formula & space group & experimental value & method & bulk modulus [GPa] \\
\hline
rhombohedral Y₆ZrN₆F₂ & R3̄m & - & r²SCAN & 125 \\
orthorhombic ordered Ca₂Ge₀.₅Si₀.₅ & Pmc2₁ & - & r²SCAN & 39 \\
monoclinic ScZr₂Ni₂ & C2/m & - & r²SCAN & 113 \\
monoclinic Cu₄As₇TeO₂₄ & C2 & - & r²SCAN & 143 \\
cubic CsBiO₃ & Fd3̄m & - & r2SCAN+rVV10 & 94 \\
rhombohedral BiSn₂Te₄ & R3̄m & - & r2SCAN+rVV10 & 34 \\
Ta3Co2PtAu & Cmmm & - & r²SCAN & 219 \\
Sc3HfC3 & Pm-3m & - & r2SCAN+rVV10 & 164 \\
Ac2SiSe & I41/amd & - & r²SCAN & 56 \\
monoclinic W₂O₃(PO₄)₂ & P2₁/c & - & r2SCAN+U & 83 \\
LiAl3ON3H & C2/m & - & r²SCAN & 67 \\
cubic PbO₂ & Fm3̄m & bulk modulus = 181 GPa (CaF2 type) & r²SCAN & 162 \\
tetragonal La₃CoGa₂ & P4/mmm & - & r²SCAN & 55 \\
tetragonal ZnAl₂SnN₄ & I4̄ & - & r²SCAN & 182 \\
hexagonal CoWN₂ & P6₃/mmc & - & r²SCAN & 288 \\
cubic ordered W₀.₂₅Mo₀.₇₅ & Fm3̄m & - & r²SCAN & 285 \\